Computed values

## Ca3La5 (P4/mmm), point defect v_{Ca}× (next to 12 Ca), La-rich limit, 32-atom supercell
r2SCAN results
E_f: 1.26 eV

## BaAg2InSe4 (I-42m), neutral Ba vacancy, 32-atom cell, from the pure elements
optB88-vdW results
remark: doubtful: it includes the strain energy of another functional's geometry
E_f: 6.19 eV

## In2Ga5AlP8 (P3m1), point defect v_{In}× (site 1 of 2), 48-atom cell, μ_i = μ_i(pure element)
PBEsol results
E_f: 2.96 eV

## Pt5S5Se3Te2 (P3m1), point defect Pt_{Se}× (site 2 of 3), 45-atom cell, μ_i = μ_i(pure element)
rVV10 results
E_f: 0.88 eV

## V2MoAu (P4/mmm), neutral vanadium antisite on the gold site, 32-atom cell, μ_i = μ_i(pure element)
HSE06 results
remark: doubtful: it includes the strain energy of another functional's geometry
E_f: -0.21 eV

## Sn3GeSi2N8 (R3m), point defect Sn_{Si}× (4-fold site), 28-atom cell, μ_i = μ_i(pure element)
optB88-vdW results
remark: doubtful: it includes the strain energy of another functional's geometry
E_f: 2.55 eV

## MgHg5SeTe5 (P1), neutral Hg vacancy (site 3 of 5), 36-atom cell, from the pure elements
LDA results
remark: doubtful: it includes the strain energy of another functional's geometry
E_f: 1.92 eV

## YCu6Ge2 (P4/mmm), point defect v_{Cu}× (14-fold site), 36-atom cell, μ_i = μ_i(pure element)
LDA results
remark: doubtful: it includes the strain energy of another functional's geometry
E_f: 1.10 eV

## HfTiSi4 (F222), point defect Ti_{Hf}×, 36-atom cell, μ_i = μ_i(pure element)
PBEsol results
E_f: -0.23 eV

## Pt3Pd2Zn4 (P-3m1), point defect v_{Pd}×, 36-atom cell, μ_i = μ_i(pure element)
TM results
remark: doubtful: it includes the strain energy of another functional's geometry
E_f: 1.67 eV

## RbCrCl3 (P-1), point defect Cl_{i}×, 30-atom cell, μ_i = μ_i(pure element)
r2SCAN+rVV10 results
remark: not the ground state; doubtful: it includes the strain energy of another functional's geometry
E_f: -1.41 eV

## Ca2GeP2 (Cmc2_1), point defect P_{Ge}×, 30-atom cell, μ_i = μ_i(pure element)
r2SCAN+D3(BJ)-ATM results
E_f: 0.62 eV

## La3Zn8In3 (C2/m), point defect La_{In}× (8-fold site), 28-atom cell, μ_i = μ_i(pure element)
optPBE-vdW results
remark: doubtful: it includes the strain energy of another functional's geometry
E_f: 0.84 eV

## InAlAsSb (P3m1), point defect Al_{As}×, 36-atom cell, μ_i = μ_i(pure element)
PBEsol results
remark: doubtful
E_f: 2.41 eV

## AuCu6Sn5 (P-6m2), neutral Sn vacancy (site 3 of 3), 36-atom cell, from the pure elements
AM05 results
remark: doubtful: it includes the strain energy of another functional's geometry
E_f: 1.81 eV

## Hf2TiN2O3 (Amm2), point defect Hf_{Ti}×, 48-atom cell, μ_i = μ_i(pure element)
r2SCAN results
remark: doubtful: two programs disagree under PBEsol
E_f: -1.10 eV